DFT results

amorphous HfO2 with 6.7 OH per nm², reaction O-[C3H9Si]* + Hf(MeCp)2Me2 → O-Hf(MeCp)2Me* + [C3H9Si]Me (Hf(MeCp)2Me2 = dimethylbis(methylcyclopentadienyl)hafnium) at a full inhibitor layer of (dimethylamino)trimethylsilane (bound by SiMe3(NMe2) + H* → SiC3H9* + C2H7N; 2.5 per nm²), less one molecule per cell,, 1.19 nm² cell / optB88-vdW//r²SCAN+rVV10 (remark: not checked against measurements; a higher saddle may lie on the way; an unconfirmed saddle; one patch of a glass that a learned potential made) / apparent barrier (transition state vs. separated reactants): 2.16 eV / activation barrier relative to the adsorbed state: 3.49 eV
amorphous Ta2O5 with 4.7 OH per nm², reaction [C4H9S]* + Ru(tmm)(CO)3 → [C4H9S]Ru(tmm)(CO)2* + CO (Ru(tmm)(CO)3 = tricarbonyl(trimethylenemethane)ruthenium) at a full inhibitor layer of butanethiol (bound by BuSH + OH* → C4H9S* + H2O; 3.1 per nm²), less one molecule per cell,, 1.27 nm² cell / r²SCAN+rVV10 (remark: not checked against measurements; an unconfirmed saddle; one patch of a glass that a learned potential made; the slab has a lower form) / apparent barrier (transition state vs. separated reactants): 1.08 eV / activation barrier relative to the adsorbed state: 2.06 eV
clean Ru(0001), reaction [C4H9S]* + Ru(EtCp)(dmpd) → dmpd* + [C4H9S]Ru(EtCp) (Ru(EtCp)(dmpd) = (2,4-dimethylpentadienyl)(ethylcyclopentadienyl)ruthenium) at a full inhibitor layer of butanethiol (bound by BuSH → C4H9S* + ½ H2; 5.7 per nm²), 1.57 nm² surface unit cell / optB88-vdW//r²SCAN+rVV10 (remark: not checked against measurements; from a constrained structure, not a true saddle) / apparent barrier (transition state vs. separated reactants): 6.65 eV / activation barrier relative to the adsorbed state: 7.35 eV
hydroxylated monoclinic ZrO2 (-111) surface with a bridging OH density of 4.5 nm⁻², reaction O-H* + HfCp2Me2 → O-Hf(C5H5)Me2* + CpH (HfCp2Me2 = bis(cyclopentadienyl)dimethylhafnium), 1.33 nm² surface unit cell / HSE06-D3(BJ)//r²SCAN+rVV10 (remark: r2SCAN+rVV10 missed its lab check on barriers; a lower path may exist) / apparent barrier (transition state vs. separated reactants): -0.67 eV
clean TiN(100) surface, reaction [C2H3O2]* + Mo(NMe2)4 → NMe2* + [C2H3O2]Mo(NMe2)3* (Mo(NMe2)4 = tetrakis(dimethylamido)molybdenum) at a full inhibitor layer of acetic acid (bound by AcOH → C2H3O2* + ½ H2; 5.6 per nm²), 1.78 nm² surface unit cell / r²SCAN+rVV10 (remark: not checked against measurements; from a constrained structure, not a true saddle; its electronic state is in doubt) / apparent barrier (transition state vs. separated reactants): 2.91 eV / activation barrier relative to the adsorbed state: 3.45 eV
clean Mo(110), reaction Ru(C6H6)(chd) → C12H13Ru* + H* (by C-H scission; Ru(C6H6)(chd) = (benzene)(1,3-cyclohexadiene)ruthenium), 1.12 nm² surface unit cell / RPBE//r²SCAN+rVV10 (remark: r2SCAN+rVV10 missed its lab check on barriers) / apparent barrier (transition state vs. separated reactants): -0.39 eV
Si(100)-(2×1), with one H on each dimer atom, etch step (*Si)2(*SiH)SiH + I(g) → (*Si)2(*SiH)Si• + HI(g) (I• taking H), 1.18 nm² cell / r²SCAN+rVV10 (remark: this method missed its lab check on barriers; a lower path may exist; semilocal DFT tends to lower or remove radicals' barriers; the products lie above the transition state; the saddle covers only part of the step; without the halogen atom's spin-orbit coupling) / E(TS) − E(separated reactants): -0.47 eV
a-SiO2 slab with 4.1 surface OH per nm², reaction O-H* + HfCp(NMe2)3 → O-Hf(C5H5)(NMe2)2* + HNMe2 (HfCp(NMe2)3 = (cyclopentadienyl)tris(dimethylamido)hafnium) at a full inhibitor layer of acetic acid (bound by AcOH + OH* → C2H3O2* + H2O; 3.4 per nm²), 1.45 nm² surface unit cell / rev-vdW-DF2//r²SCAN+rVV10 (remark: not checked against measurements; an unconfirmed saddle; one patch of a glass that a learned potential made; the slab has a lower form) / apparent barrier (transition state vs. separated reactants): 0.07 eV / activation barrier relative to the adsorbed state: 0.77 eV / shift of the transition-state energy by the inhibitor, inhibited less uninhibited surface, each at its best site: 1.53 eV
bare Cu(111), reaction Hf(OtBu)4 → C16H35HfO4* + H* (by C-H scission; Hf(OtBu)4 = tetrakis(tert-butoxo)hafnium) at a full inhibitor layer of aniline (bound by aniline → C6H6N* + ½ H2; 5.4 per nm²), 1.48 nm² cell / optB88-vdW//r²SCAN+rVV10 (remark: not checked against measurements; a surface atom is drawn up, over an unknown barrier; from a constrained structure, not a true saddle) / apparent barrier (transition state vs. separated reactants): 2.42 eV / activation barrier relative to the adsorbed state: 3.43 eV / shift of the transition-state energy by the inhibitor, inhibited less uninhibited surface, each at its best site: 2.26 eV
amorphous Si3N4 with surface densities of 4.3 NH2 and 4.3 NH per nm², reaction Mo(CO)6 → MoC6O6(NH2)* (in which the surface's Si-N bond parts, with what it took from the surface in brackets) at a full inhibitor layer of hexafluoroacetylacetone (enol) (bound by Hhfac + NH2* → C5HO2F6* + NH3; 1.7 per nm²), less one molecule per cell,, 1.16 nm² surface unit cell / ωB97M-V//r²SCAN+rVV10 (remark: not checked against measurements; its edge-sharing tetrahedra may be unusually reactive; one patch of a glass that a learned potential made; the slab has a lower form) / apparent barrier (transition state vs. separated reactants): 0.90 eV / activation barrier relative to the adsorbed state: 1.69 eV / shift of the transition-state energy by the inhibitor, inhibited less uninhibited surface, each at its best site: -0.27 eV / reaction energy to the adsorbed products, relative to the separated reactants: -0.44 eV
amorphous CaMgSi2O6, reaction Mg-O + H2O → Mg-OH + H-O of one molecule with one Mg-O bond, at one 1.91 Å bond picked as typical, with the attacked Mg bonded to 4 O, and the leaving O to 1 Si, 1 Mg and 1 Ca at angles of 98° and 142° to the bond / PBE0-D3(BJ) on r²SCAN+rVV10 geometries (remark: barely checked against measurements; a learned potential made the glass; other bonds change too; probably about 0.2 eV too low, to judge by coupled cluster on molecules; the search is unsure in glasses with a metal; the attacked bond doesn't fully break) / saddle-point energy (isolated molecule + pristine glass taken as zero): 1.13 eV
clean W(110), reaction MoCl5 → MoCl4* + Cl* at a full inhibitor layer of pyridine (bound by pyridine → C5H4N* + ½ H2; 4.7 per nm²), 1.48 nm² surface unit cell / optB88-vdW//r²SCAN+rVV10 (remark: not checked against measurements; the inhibitors move aside, over an unknown barrier; the top may be a constrained point on the way into the layer) / apparent barrier (transition state vs. separated reactants): -1.19 eV / shift of the transition-state energy by the inhibitor, inhibited less uninhibited surface, each at its best site: 4.80 eV